Relaxed structures from a DFT study of As on N's site in Al7BN8 (Cm)

They can include metastable forms and reference structures, such as a clean host or a free molecule. Learned potentials proposed many of the starting structures, and made any amorphous part.

A periodic cell (Al42AsB6N47, charge -1, atomic moments summing to 0.4 μB), relaxed in r2SCAN with forces of up to 0.15 eV/Å left:
96
Lattice="9.7657 0 0.0055 4.8829 -9.1373 0.0027 -0.0177 0 -10.5579" pbc="T T T"
Al 9.861 -3.049 -10.551
N 12.875 -6.089 -10.534
N 7.992 -3.049 -10.537
Al 5.009 0 -10.515
N 5.486 -7.638 -9.684
Al 7.352 -7.635 -9.707
N 10.368 -7.535 -9.696
N 5.484 -1.601 -9.698
Al 2.47 -1.503 -9.708
N 10.37 -1.498 -9.681
Al 12.252 -7.578 -9.63
Al 2.474 -4.605 -9.644
N 5.478 -4.562 -9.633
N 10.36 -4.574 -9.631
Al 7.357 -4.534 -9.642
Al 7.369 -1.56 -9.634
Al 9.724 -7.397 -7.982
Al 4.843 -1.738 -7.983
N 7.836 -7.686 -7.865
Al 5.011 -7.579 -7.899
Al 4.945 -4.625 -7.859
Al 9.829 -4.511 -7.856
Al 9.893 -1.558 -7.896
N 2.954 -1.45 -7.865
N 12.887 -7.442 -7.822
N 3.04 -4.692 -7.804
N 7.924 -4.447 -7.802
N 8.003 -1.699 -7.826
N 5.665 -9.136 -7.051
N 5.547 -6.099 -6.979
Al 7.371 -6.077 -6.97
B 12.238 -6.076 -7.005
N 10.596 -6.009 -7.03
Al 2.488 -3.061 -6.973
N 5.714 -3.125 -7.033
B 7.356 -3.064 -7.009
N 10.429 -3.036 -6.976
B 2.418 -0.004 -7.025
Al 7.727 -0.001 -6.967
As 5.529 0 -6.865
N 12.746 -6.094 -5.408
N 7.864 -3.046 -5.41
N 2.828 -0.001 -5.444
Al 4.875 -6.094 -5.274
N 8.032 -6.099 -5.254
Al 9.917 -6.103 -5.261
N 3.15 -3.039 -5.257
Al 5.035 -3.034 -5.263
Al 9.759 -3.043 -5.27
Al 0.257 0 -5.224
N 8.156 -0.001 -5.186
Al 4.678 -0.001 -4.823
Al 12.278 -7.661 -4.357
N 5.498 -4.599 -4.37
Al 7.378 -4.599 -4.372
Al 2.496 -4.54 -4.374
N 10.383 -4.538 -4.368
Al 7.397 -1.479 -4.359
N 5.514 -7.556 -4.334
Al 7.382 -7.573 -4.319
N 10.418 -7.567 -4.262
Al 2.499 -1.566 -4.321
N 5.537 -1.57 -4.264
N 10.396 -1.58 -4.331
Al 4.961 -7.618 -2.57
Al 4.946 -4.553 -2.599
Al 9.828 -4.585 -2.597
Al 9.845 -1.519 -2.567
N 12.818 -7.749 -2.496
Al 9.798 -7.618 -2.535
N 7.882 -7.384 -2.457
N 7.914 -4.663 -2.533
N 3.033 -4.476 -2.535
N 2.998 -1.756 -2.461
Al 4.914 -1.52 -2.537
N 7.937 -1.392 -2.498
Al 2.543 -0.001 -1.768
N 5.685 -6.067 -1.736
B 7.323 -6.064 -1.718
N 10.418 -6.078 -1.719
Al 12.254 -6.107 -1.706
B 2.439 -3.076 -1.72
N 5.534 -3.059 -1.72
N 10.569 -3.069 -1.733
Al 7.371 -3.033 -1.709
N 0.685 0.001 -1.735
N 5.731 0 -1.696
B 7.345 -0.001 -1.707
N 7.86 -6.061 -0.118
N 2.976 -3.078 -0.121
N 7.873 -0.001 -0.095
Al 4.996 -6.088 0.004
Al 9.755 -6.048 -0.03
Al 4.872 -3.089 -0.032
Al 0.001 0 -0.028
N 3.151 0 -0.008

A periodic cell (Al42AsB6N47, charge +1, atomic moments summing to 0.6 μB), relaxed in r2SCAN with forces of up to 0.43 eV/Å left:
96
Lattice="9.7657 0 0.0055 4.8829 -9.1373 0.0027 -0.0177 0 -10.5579" pbc="T T T"
Al 9.897 -9.124 -10.502
Al 9.761 -6.065 -10.541
N 8.003 -3.099 -10.537
Al 9.868 -3.088 -10.544
Al 12.409 -7.7 -9.951
Al 2.439 -1.529 -9.759
N 5.482 -7.67 -9.707
Al 7.369 -7.665 -9.71
N 10.537 -7.535 -9.75
N 5.485 -1.594 -9.701
Al 7.358 -1.603 -9.687
N 10.336 -1.527 -9.672
Al 2.493 -4.617 -9.616
N 5.472 -4.562 -9.606
Al 7.352 -4.562 -9.622
N 10.381 -4.599 -9.576
N 12.797 -7.834 -8.102
Al 11.011 -7.2 -8.013
Al 4.856 -1.701 -7.992
Al 4.896 -7.647 -7.947
Al 9.768 -1.592 -7.91
N 2.887 -1.426 -7.908
N 7.706 -7.901 -7.837
Al 4.98 -4.62 -7.828
N 7.875 -4.532 -7.777
Al 9.76 -4.493 -7.839
N 7.868 -1.77 -7.823
N 3.064 -4.595 -7.71
B 2.216 -0.071 -7.478
N 0.752 -0.061 -7.096
As 9.865 -8.805 -7.034
N 5.488 -6.173 -7.013
Al 7.347 -6.216 -6.974
N 5.667 -3.08 -7.003
B 7.307 -3.091 -6.989
N 10.367 -3.017 -6.971
Al 7.446 -0.141 -7.019
N 10.733 -5.799 -6.875
Al 2.421 -2.942 -6.929
B 12.177 -5.508 -6.671
N 12.768 -5.963 -5.363
N 7.833 -3.055 -5.422
N 12.926 -9.117 -5.295
Al 4.895 -6.062 -5.277
N 8 -6.121 -5.257
Al 9.721 -3.047 -5.257
Al 0.206 -0.002 -5.256
Al 9.867 -6.104 -5.195
N 3.105 -2.993 -5.228
Al 4.989 -3.011 -5.235
Al 9.625 -9.108 -4.806
N 7.836 -9.129 -4.729
N 5.447 -7.553 -4.356
Al 12.289 -7.625 -4.365
N 5.503 -4.574 -4.373
Al 7.376 -4.598 -4.376
Al 7.393 -1.486 -4.381
Al 2.475 -4.458 -4.282
N 10.364 -4.528 -4.338
N 10.333 -1.573 -4.342
N 5.536 -1.533 -4.277
N 10.443 -7.557 -4.229
Al 7.331 -7.512 -4.203
Al 2.441 -1.599 -4.192
Al 4.95 -7.625 -2.573
Al 4.98 -4.575 -2.591
Al 9.829 -4.566 -2.568
Al 9.828 -1.528 -2.57
N 7.921 -1.42 -2.55
N 12.817 -7.738 -2.521
Al 9.861 -7.552 -2.482
N 7.928 -4.691 -2.53
N 3.064 -4.443 -2.5
Al 4.958 -1.581 -2.513
N 7.939 -7.396 -2.407
N 3.043 -1.749 -2.4
B 7.347 -0.07 -1.77
N 0.701 -0.01 -1.769
Al 2.541 0 -1.753
N 5.725 -6.091 -1.741
B 7.362 -6.092 -1.698
Al 12.281 -6.071 -1.713
N 10.45 -6.031 -1.675
B 2.474 -3.061 -1.679
N 5.565 -3.092 -1.703
Al 7.394 -3.07 -1.713
N 10.588 -3.056 -1.716
N 5.697 -0.013 -1.724
N 7.914 -0.128 -0.26
N 7.883 -6.084 -0.074
N 2.987 -3.1 -0.088
Al 0.038 -0.048 -0.072
Al 5.055 -6.09 -0.001
N 12.959 -6.064 0.006
Al 4.883 -3.099 -0.022
N 3.16 -0.016 -0.002

A periodic cell (Al42AsB6N47, charge +3, atomic moments summing to 0.6 μB), relaxed in r2SCAN with forces of up to 0.31 eV/Å left:
96
Lattice="9.7657 0 0.0055 4.8829 -9.1373 0.0027 -0.0177 0 -10.5579" pbc="T T T"
Al 5.037 -6.108 -10.548
N 12.924 -6.103 -10.533
N 8.021 -3.121 -10.539
Al 9.891 -3.095 -10.523
N 3.144 -0.029 -10.523
Al 5.014 -0.027 -10.537
Al 12.408 -7.749 -9.946
N 5.487 -7.682 -9.654
Al 7.362 -7.695 -9.671
N 10.512 -7.568 -9.724
N 5.49 -1.594 -9.669
Al 7.364 -1.63 -9.691
Al 2.453 -1.522 -9.668
Al 2.525 -4.6 -9.641
N 5.468 -4.564 -9.62
Al 7.347 -4.58 -9.644
N 10.398 -4.649 -9.558
N 10.35 -1.535 -9.635
N 12.765 -7.824 -8.075
Al 11.106 -6.98 -8.057
Al 4.828 -1.684 -7.965
Al 4.902 -7.647 -7.905
Al 9.815 -1.552 -7.879
Al 4.99 -4.602 -7.839
N 7.87 -4.504 -7.784
Al 9.752 -4.451 -7.828
N 7.861 -1.762 -7.818
N 2.924 -1.446 -7.805
N 7.835 -7.933 -7.733
N 3.075 -4.627 -7.712
As 9.604 -8.505 -7.375
N 5.511 -6.16 -7.012
Al 7.362 -6.148 -6.959
B 7.303 -3.088 -6.974
N 5.675 -3.045 -6.997
N 10.367 -2.993 -6.957
B 2.292 -0.098 -6.97
Al 7.594 -0.145 -7.04
N 0.717 -0.025 -7.007
Al 2.425 -2.986 -6.927
N 10.751 -5.721 -6.817
B 12.195 -5.472 -6.608
N 7.827 -3.055 -5.41
N 2.876 -0.025 -5.354
N 12.819 -9.119 -5.288
Al 4.9 -6.074 -5.262
N 12.775 -5.977 -5.319
N 7.997 -6.117 -5.25
Al 9.854 -6.058 -5.181
N 3.089 -3.031 -5.221
Al 4.966 -3.049 -5.24
Al 9.719 -3.037 -5.242
Al 0.091 -0.002 -5.229
Al 9.622 -9.111 -5.024
N 5.441 -7.586 -4.352
Al 12.247 -7.613 -4.351
N 5.497 -4.583 -4.358
Al 7.367 -4.603 -4.356
N 5.465 -1.492 -4.364
Al 7.345 -1.509 -4.375
Al 7.312 -7.572 -4.322
N 10.376 -7.604 -4.319
N 10.348 -4.513 -4.297
Al 2.426 -1.575 -4.305
N 10.324 -1.542 -4.335
Al 2.459 -4.464 -4.246
Al 4.938 -7.638 -2.565
Al 4.965 -4.577 -2.577
Al 4.942 -1.563 -2.555
Al 9.816 -1.53 -2.558
N 7.899 -1.436 -2.564
N 12.793 -7.747 -2.524
Al 9.842 -7.597 -2.528
N 7.923 -7.502 -2.51
N 7.907 -4.732 -2.513
Al 9.81 -4.577 -2.539
N 3.047 -4.429 -2.472
N 3.031 -1.67 -2.499
B 7.34 -0.087 -1.776
N 5.716 -6.11 -1.742
B 7.332 -6.111 -1.736
N 10.43 -6.08 -1.692
Al 12.269 -6.079 -1.703
B 2.451 -3.06 -1.696
N 5.549 -3.069 -1.72
Al 7.382 -3.083 -1.708
N 10.587 -3.056 -1.708
N 0.678 -0.015 -1.739
Al 2.513 -0.016 -1.703
N 5.703 -0.023 -1.744
N 7.914 -0.153 -0.254
N 7.866 -6.133 -0.084
N 2.98 -3.065 -0.101
Al 9.749 -6.085 -0.002
Al 4.876 -3.088 -0.026
Al 0.04 -0.066 -0.041

A periodic cell (Al42AsB6N47, charge +6), relaxed in r2SCAN with forces of up to 0.18 eV/Å left:
96
Lattice="9.7657 0 0.0055 4.8829 -9.1373 0.0027 -0.0177 0 -10.5579" pbc="T T T"
Al 4.996 -6.08 -10.524
N 12.902 -6.102 -10.529
Al 9.88 -3.057 -10.521
N 8.019 -3.036 -10.531
Al 7.377 -7.658 -9.725
N 5.525 -7.627 -9.667
N 10.366 -7.59 -9.688
Al 12.255 -7.592 -9.674
Al 2.496 -1.48 -9.728
N 5.483 -1.547 -9.692
Al 7.371 -1.546 -9.678
N 10.409 -1.51 -9.664
Al 2.479 -4.65 -9.615
N 10.37 -4.609 -9.635
N 5.487 -4.528 -9.637
Al 7.363 -4.488 -9.61
Al 9.854 -7.432 -7.981
Al 4.974 -1.706 -7.984
Al 4.923 -7.512 -7.944
Al 4.941 -4.603 -7.875
Al 9.825 -4.536 -7.873
Al 9.806 -1.625 -7.942
N 8.014 -7.799 -7.794
N 12.722 -7.434 -7.825
N 3.034 -4.701 -7.801
N 7.919 -4.437 -7.796
N 7.834 -1.702 -7.826
N 3.133 -1.339 -7.797
N 0.195 0 -7.1
B 2.919 -0.001 -7.051
Al 8.101 0 -7.076
N 5.553 -6.095 -7.007
Al 7.379 -6.066 -6.997
N 10.578 -6.08 -7.005
B 12.209 -6.083 -7.017
Al 2.496 -3.072 -7
N 5.696 -3.059 -7.007
B 7.324 -3.055 -7.019
N 10.434 -3.042 -7.006
As 10.744 -9.135 -5.699
N 2.701 -0.001 -5.524
N 12.724 -6.094 -5.409
N 7.84 -3.045 -5.411
Al 0.651 0 -5.362
Al 9.852 -6.089 -5.283
Al 4.84 -6.046 -5.319
N 7.998 -6.023 -5.28
N 3.115 -3.115 -5.284
Al 9.721 -3.091 -5.317
Al 4.969 -3.049 -5.286
N 7.653 0.001 -5.308
N 10.379 -7.764 -4.489
N 5.493 -1.371 -4.492
N 5.392 -7.57 -4.377
Al 7.22 -7.358 -4.385
Al 2.456 -4.582 -4.368
N 5.461 -4.563 -4.359
Al 7.338 -4.557 -4.364
N 10.345 -4.573 -4.357
Al 2.334 -1.784 -4.386
N 10.273 -1.567 -4.375
Al 12.421 -7.574 -4.317
Al 7.536 -1.563 -4.32
Al 3.959 -0.004 -4.094
N 8.163 -7.82 -2.903
N 3.278 -1.325 -2.904
Al 4.984 -7.621 -2.553
Al 9.805 -4.6 -2.591
Al 4.922 -4.537 -2.593
Al 9.866 -1.517 -2.55
N 12.836 -7.745 -2.505
Al 9.96 -7.598 -2.531
N 7.885 -4.673 -2.478
N 3.002 -4.466 -2.481
Al 5.077 -1.541 -2.53
N 7.952 -1.395 -2.507
Al 2.549 -0.002 -1.801
N 5.792 0.001 -1.752
N 10.445 -6.083 -1.734
Al 12.284 -6.134 -1.672
N 5.742 -6.036 -1.729
N 5.562 -3.055 -1.735
N 10.625 -3.101 -1.726
Al 7.401 -3.005 -1.674
N 0.715 0 -1.743
B 7.39 0 -1.692
B 7.213 -5.694 -1.522
B 2.329 -3.445 -1.526
N 7.853 -6.032 -0.157
N 2.97 -3.106 -0.16
N 3.167 0 -0.067
N 7.901 -0.001 -0.126
Al 9.761 -6.057 -0.033
Al 4.878 -3.081 -0.035
Al 0.041 -0.001 -0.014
Al 5.026 0.001 -0.019

A periodic cell (Al42AsB6N47, charge +5, atomic moments summing to 0.5 μB), relaxed in r2SCAN with forces of up to 0.13 eV/Å left:
96
Lattice="9.7657 0 0.0055 4.8829 -9.1373 0.0027 -0.0177 0 -10.5579" pbc="T T T"
Al 5.006 -6.085 -10.521
N 12.912 -6.099 -10.539
Al 9.889 -3.054 -10.518
N 8.028 -3.04 -10.542
Al 7.392 -7.66 -9.71
N 5.534 -7.631 -9.66
N 10.368 -7.579 -9.713
Al 12.252 -7.587 -9.689
N 5.485 -1.56 -9.718
Al 7.368 -1.551 -9.693
Al 2.511 -1.479 -9.712
N 10.418 -1.507 -9.657
Al 2.485 -4.651 -9.615
N 10.377 -4.603 -9.631
N 5.495 -4.534 -9.635
Al 7.368 -4.488 -9.611
Al 9.923 -7.561 -7.963
Al 5.046 -1.578 -7.966
Al 4.909 -7.513 -7.939
Al 4.948 -4.58 -7.871
Al 9.832 -4.56 -7.867
Al 9.792 -1.627 -7.937
N 8.021 -7.805 -7.791
N 12.728 -7.418 -7.847
N 3.037 -4.695 -7.804
N 7.922 -4.445 -7.8
N 7.843 -1.721 -7.849
N 3.139 -1.335 -7.794
N 0.143 -0.001 -7.091
Al 8.032 -0.001 -7.09
N 5.559 -6.091 -7.012
Al 7.393 -6.082 -7.006
N 10.576 -6.113 -7.01
B 12.206 -6.088 -7.024
Al 2.509 -3.058 -7.01
B 7.321 -3.052 -7.027
N 5.695 -3.03 -7.014
N 10.44 -3.047 -7.01
B 2.925 -0.002 -7.05
As 10.622 -9.133 -5.678
N 2.673 -0.002 -5.515
N 12.729 -6.093 -5.415
N 7.845 -3.045 -5.417
Al 0.647 0.001 -5.37
N 12.438 -9.135 -5.331
Al 4.839 -6.058 -5.324
Al 9.861 -6.083 -5.274
N 8.003 -6.028 -5.283
N 3.12 -3.11 -5.287
Al 4.977 -3.055 -5.28
Al 9.721 -3.079 -5.321
N 10.416 -7.67 -4.392
N 5.393 -7.574 -4.379
Al 7.22 -7.364 -4.39
Al 2.459 -4.579 -4.379
N 5.464 -4.581 -4.363
Al 7.341 -4.559 -4.375
N 10.348 -4.553 -4.361
Al 2.336 -1.774 -4.394
N 10.275 -1.562 -4.377
N 5.527 -1.457 -4.407
Al 12.367 -7.575 -4.322
Al 7.484 -1.56 -4.328
Al 3.974 0 -4.09
N 8.151 -7.819 -2.896
N 3.268 -1.322 -2.9
Al 4.981 -7.625 -2.56
Al 9.81 -4.594 -2.594
Al 4.927 -4.543 -2.597
Al 9.863 -1.513 -2.558
N 12.842 -7.745 -2.509
Al 9.955 -7.579 -2.523
N 7.888 -4.674 -2.485
N 3.005 -4.465 -2.487
Al 5.072 -1.557 -2.527
N 7.956 -1.394 -2.514
Al 2.546 -0.002 -1.798
N 5.789 0.001 -1.757
N 10.445 -6.066 -1.72
Al 12.284 -6.134 -1.679
N 5.745 -6.041 -1.729
N 5.562 -3.069 -1.725
N 10.629 -3.095 -1.726
Al 7.401 -3.006 -1.682
N 0.714 -0.001 -1.741
B 7.388 0 -1.703
B 7.217 -5.697 -1.526
B 2.333 -3.441 -1.53
N 7.854 -6.032 -0.157
N 2.972 -3.108 -0.16
N 3.169 -0.001 -0.065
N 7.907 -0.001 -0.129
Al 9.763 -6.052 -0.022
Al 4.88 -3.087 -0.026
Al 0.047 -0.001 -0.012
Al 5.033 -0.001 -0.025

A periodic cell (Al42AsB6N47), relaxed in r2SCAN with forces of up to 0.45 eV/Å left:
96
Lattice="9.7657 0 0.0055 4.8829 -9.1373 0.0027 -0.0177 0 -10.5579" pbc="T T T"
N 12.895 -6.077 -10.54
N 8.013 -3.061 -10.543
Al -0.004 0 -10.527
N 3.105 -0.001 -10.519
Al 4.979 0 -10.541
N 5.486 -7.575 -9.692
N 10.368 -7.592 -9.665
Al 12.223 -7.574 -9.688
Al 7.339 -1.565 -9.691
N 10.37 -1.561 -9.688
N 5.485 -1.545 -9.668
Al 7.376 -7.637 -9.627
Al 2.484 -4.597 -9.645
N 10.368 -4.619 -9.631
N 5.486 -4.519 -9.633
Al 7.367 -4.541 -9.643
Al 2.494 -1.502 -9.629
Al 4.782 -7.344 -7.993
Al 9.665 -1.795 -7.99
Al 9.929 -7.625 -7.862
Al 9.829 -4.625 -7.853
Al 4.946 -4.513 -7.855
Al 5.047 -1.512 -7.865
N 8.04 -7.725 -7.804
N 12.701 -7.42 -7.833
N 3.033 -4.678 -7.808
N 7.918 -4.462 -7.806
N 7.817 -1.72 -7.836
N 3.159 -1.415 -7.806
As 5.638 -9.136 -7.026
Al 7.382 -6.112 -6.991
N 10.587 -6.094 -6.989
B 12.186 -6.07 -6.995
N 5.537 -6.009 -7.005
B 7.302 -3.07 -6.997
N 10.42 -3.127 -7.002
Al 2.5 -3.028 -6.993
N 5.704 -3.042 -6.991
B 2.756 -0.001 -7.004
N 5.608 0.001 -6.989
Al 7.464 -0.001 -6.976
N 12.752 -6.093 -5.397
N 7.868 -3.046 -5.4
N 3.103 -0.001 -5.379
Al 4.888 -6.101 -5.278
N 7.997 -6.101 -5.257
Al 9.871 -6.091 -5.251
N 3.114 -3.038 -5.259
Al 4.989 -3.047 -5.252
Al 9.769 -3.037 -5.275
Al 4.974 0 -5.257
N 7.916 -0.001 -5.176
Al 9.741 0 -4.962
Al 7.388 -7.599 -4.362
N 5.491 -4.589 -4.364
Al 7.37 -4.605 -4.376
Al 2.487 -4.535 -4.379
N 10.374 -4.549 -4.362
Al 2.505 -1.54 -4.364
N 5.496 -7.56 -4.271
N 10.374 -7.613 -4.33
Al 12.23 -7.612 -4.331
N 10.379 -1.577 -4.269
N 5.491 -1.524 -4.332
Al 7.348 -1.527 -4.333
Al 9.831 -7.603 -2.565
Al 9.837 -4.589 -2.594
Al 4.955 -4.548 -2.596
Al 4.949 -1.534 -2.566
N 12.807 -7.735 -2.495
Al 4.96 -7.598 -2.513
N 7.921 -7.494 -2.507
N 7.924 -4.699 -2.529
N 3.042 -4.442 -2.533
N 3.038 -1.646 -2.51
Al 9.845 -1.539 -2.511
N 7.926 -1.405 -2.498
N 10.59 -9.136 -1.73
N 5.72 -6.055 -1.739
B 7.342 -6.087 -1.72
N 10.427 -6.089 -1.716
Al 12.265 -6.078 -1.702
B 2.459 -3.053 -1.723
Al 7.381 -3.062 -1.704
N 10.602 -3.081 -1.737
N 5.543 -3.048 -1.717
N 0.656 0.001 -1.695
Al 2.495 -0.001 -1.69
B 7.341 -0.002 -1.71
N 7.87 -6.088 -0.121
N 2.987 -3.051 -0.124
N 7.877 -0.001 -0.11
Al 9.759 -6.098 -0.007
Al 5.024 -6.04 -0.016
Al 9.908 -3.097 -0.012
Al 4.875 -3.04 -0.009

A periodic cell (Al42AsB6N47, charge +2), relaxed in r2SCAN with forces of up to 0.31 eV/Å left:
96
Lattice="9.7657 0 0.0055 4.8829 -9.1373 0.0027 -0.0177 0 -10.5579" pbc="T T T"
N 7.978 -9.132 -10.506
N 12.894 -6.048 -10.541
N 7.999 -3.056 -10.542
Al 4.825 -3.038 -10.548
Al 4.962 -0.001 -10.527
Al 7.353 -1.467 -9.884
N 5.5 -7.587 -9.719
Al 12.233 -7.551 -9.708
N 5.47 -1.553 -9.659
N 10.284 -1.556 -9.725
Al 2.387 -1.457 -9.658
Al 7.384 -7.627 -9.637
N 10.374 -7.597 -9.648
Al 2.462 -4.575 -9.646
N 10.339 -4.616 -9.617
N 5.473 -4.52 -9.615
Al 7.344 -4.529 -9.634
Al 9.466 -1.866 -8.076
N 7.728 -1.351 -8.057
Al 4.852 -7.38 -8.036
Al 9.945 -7.633 -7.861
Al 4.897 -4.55 -7.858
Al 5.837 -1.578 -7.865
N 8.054 -7.7 -7.762
N 12.766 -7.352 -7.829
Al 9.837 -4.665 -7.841
N 3.005 -4.594 -7.802
N 7.899 -4.487 -7.733
N 2.57 -1.132 -7.671
As 0.844 -0.182 -7.126
Al 12.355 -8.979 -6.985
N 5.538 -6.06 -7.005
N 10.608 -6.114 -6.978
B 12.205 -6.047 -6.97
N 10.307 -3.126 -7.018
Al 2.381 -2.992 -6.963
N 5.594 -0.009 -6.964
B 7.815 -8.985 -6.895
Al 7.376 -6.152 -6.941
N 5.775 -3.168 -6.923
B 7.245 -3.503 -6.732
N 12.758 -6.08 -5.408
N 7.856 -3.131 -5.378
N 8.001 -9.096 -5.348
Al 4.883 -6.109 -5.275
Al 9.764 -3.081 -5.262
N 3.103 -3.019 -5.279
N 8.007 -6.106 -5.227
Al 9.888 -6.109 -5.235
Al 4.963 -3.057 -5.219
Al 4.993 -0.007 -5.228
N 7.997 -0.004 -5.232
Al 0.053 -0.047 -4.98
N 10.386 -4.567 -4.358
Al 2.493 -4.53 -4.371
Al 7.364 -1.529 -4.354
N 5.519 -7.586 -4.318
Al 7.406 -7.584 -4.314
N 10.404 -7.629 -4.327
Al 12.261 -7.611 -4.345
Al 7.355 -4.661 -4.291
N 5.48 -4.605 -4.347
N 10.391 -1.618 -4.282
Al 2.514 -1.543 -4.341
N 5.507 -1.533 -4.338
Al 9.845 -7.601 -2.557
Al 9.848 -4.599 -2.588
Al 4.944 -4.545 -2.575
Al 4.963 -1.532 -2.557
N 12.814 -7.714 -2.533
Al 4.966 -7.601 -2.541
N 7.931 -7.482 -2.484
N 7.932 -4.714 -2.496
N 3.039 -4.42 -2.526
N 3.047 -1.641 -2.508
Al 9.84 -1.549 -2.522
N 7.927 -1.419 -2.531
Al 7.385 -9.134 -1.689
N 10.585 -9.131 -1.728
B 12.224 -9.082 -1.742
N 5.721 -6.063 -1.746
B 7.343 -6.091 -1.703
N 10.432 -6.091 -1.704
Al 12.266 -6.066 -1.707
Al 7.374 -3.073 -1.716
N 10.603 -3.082 -1.749
B 2.448 -3.045 -1.732
N 5.536 -3.047 -1.697
N 0.667 -0.003 -1.735
N 12.76 -9.064 -0.221
N 7.868 -6.078 -0.089
N 2.954 -3.02 -0.09
Al 4.883 -9.121 -0.025
Al 9.757 -6.101 -0.001
Al 5.021 -6.035 -0.023
Al 9.894 -3.112 -0.04

A periodic cell (Al42AsB6N47, charge +2, atomic moments summing to 1.3 μB), relaxed in r2SCAN with forces of up to 0.11 eV/Å left:
96
Lattice="9.7657 0 0.0055 4.8829 -9.1373 0.0027 -0.0177 0 -10.5579" pbc="T T T"
Al 9.85 -9.136 -10.544
N 12.905 -6.095 -10.528
N 8.016 -3.048 -10.535
N 3.097 0 -10.523
Al 9.739 -0.005 -10.548
N 10.348 -7.588 -9.661
Al 12.192 -7.59 -9.712
Al 7.299 -1.561 -9.711
N 5.45 -1.549 -9.661
N 5.493 -7.62 -9.644
Al 7.403 -7.634 -9.631
Al 2.48 -4.607 -9.647
N 10.362 -4.607 -9.623
N 5.479 -4.535 -9.625
Al 7.363 -4.535 -9.646
Al 2.505 -1.502 -9.642
N 10.365 -1.527 -9.647
Al 4.69 -7.243 -8.05
Al 9.561 -1.886 -8.039
Al 9.934 -7.609 -7.859
Al 9.824 -4.622 -7.851
Al 4.945 -4.516 -7.851
Al 5.035 -1.516 -7.86
N 8.041 -7.715 -7.794
N 12.673 -7.459 -7.827
N 3.03 -4.693 -7.798
N 7.91 -4.448 -7.8
N 7.769 -1.703 -7.833
N 3.125 -1.401 -7.796
As 0.842 -0.019 -7.089
B 7.723 -9.096 -6.982
N 10.449 -9.135 -6.981
N 5.535 -6.06 -6.997
Al 7.395 -6.099 -6.984
N 10.586 -6.076 -6.977
B 12.169 -6.045 -6.959
N 5.685 -3.055 -6.981
B 7.28 -3.075 -6.981
N 10.413 -3.085 -6.996
Al 2.503 -3.036 -6.982
Al 7.398 -0.01 -6.981
N 7.967 -9.129 -5.386
N 12.74 -6.088 -5.397
N 7.854 -3.044 -5.402
Al 4.869 -6.085 -5.267
N 7.991 -6.091 -5.254
Al 9.749 -3.055 -5.265
N 3.109 -3.04 -5.256
Al 9.845 -9.133 -5.243
Al 9.861 -6.085 -5.237
Al 4.978 -3.051 -5.238
N 7.909 -0.001 -5.204
Al 9.68 -0.001 -4.892
Al 7.406 -7.586 -4.354
N 5.484 -4.595 -4.357
Al 7.362 -4.603 -4.362
Al 2.478 -4.527 -4.363
N 10.367 -4.543 -4.354
Al 2.521 -1.544 -4.359
N 5.503 -7.577 -4.325
N 10.36 -7.612 -4.329
Al 12.209 -7.603 -4.335
N 10.385 -1.561 -4.323
N 5.472 -1.52 -4.333
Al 7.322 -1.536 -4.336
Al 9.829 -7.601 -2.556
Al 9.83 -4.592 -2.584
Al 4.949 -4.545 -2.586
Al 4.945 -1.535 -2.558
N 12.807 -7.737 -2.514
Al 4.955 -7.6 -2.526
N 7.915 -7.491 -2.506
N 7.918 -4.702 -2.522
N 3.037 -4.438 -2.522
N 3.032 -1.646 -2.51
Al 9.841 -1.54 -2.524
N 7.927 -1.404 -2.517
N 10.589 -9.136 -1.732
N 5.717 -6.072 -1.745
B 7.345 -6.088 -1.726
N 10.429 -6.088 -1.708
Al 12.266 -6.079 -1.699
B 2.457 -3.054 -1.73
Al 7.381 -3.061 -1.705
N 10.599 -3.067 -1.742
N 5.543 -3.049 -1.709
N 0.649 0 -1.709
Al 2.492 0 -1.694
B 7.331 -0.004 -1.724
N 7.856 -6.085 -0.117
N 2.971 -3.056 -0.117
N 7.863 -0.007 -0.122
Al 5.034 -6.052 -0.02
Al 9.749 -6.089 -0.007
Al 4.861 -3.051 -0.009
Al 9.911 -3.091 -0.017
